Calculated properties

crystal & system & functional & remark & thermochemical threshold energy at 0 K [eV] \\
\hline
gas-phase dissociative electron attachment e⁻ + V(OH)(OEt)3 → V(OEt)3 + OH⁻ & - & PBE0-D3(BJ)//ωB97X-D3(BJ) & not checked against measurements & 2.29 \\
gas-phase dissociative electron attachment e⁻ + CrO2(OiPr)2 → CrO(OiPr)2 + O⁻ & - & B2GP-PLYP-D3(BJ)//ωB97X-D3(BJ) & not checked against measurements; the double hybrid and the other functionals disagree; spin-contaminated & 5.04 \\
gas-phase negative ion formation via e⁻ + WFCl5 → WCl5 + F⁻ & - & CCSD(T)//ωB97X-D3(BJ) & not checked against measurements; some of this molecule's thresholds have a large triples correction & 0.39 \\
gas-phase dissociative electron attachment e⁻ + BH(iPr)2 → B(iPr)2 + H⁻ & - & ωB97M-V//ωB97X-D3(BJ) & not checked against measurements & 3.71 \\
the gas-phase ion-pair formation e⁻ + La(NH2)(NEtMe)2 → La(NEtMe)2⁺ (rearranged) + NH2⁻ + e⁻ & - & PBE0-D3(BJ)//ωB97X-D3(BJ) & not checked against measurements & 7.79 \\
gas-phase ion-pair formation e⁻ + Cr(CO)5(NCMe) → Cr(CO)5⁻ + MeCN⁺ + e⁻ & NCMe: acetonitrile & ωB97M-V//ωB97X-D3(BJ) & not checked against measurements; the double hybrid and the other functionals disagree & 11.19 \\
gas-phase dissociative ionization e⁻ + Si(OH)2(OEt)2 → Si(OH)2(OEt) + OEt⁺ (rearranged) + 2 e⁻ & - & CCSD(T)//ωB97X-D3(BJ) & not checked against measurements & 11.72 \\
gas-phase dissociative ionization e⁻ + Sb(SiMe3)Cl2 → Sb(SiMe3)Cl + Cl⁺ + 2 e⁻ & - & ωB97M-V//ωB97X-D3(BJ) & not checked against measurements & 16.33 \\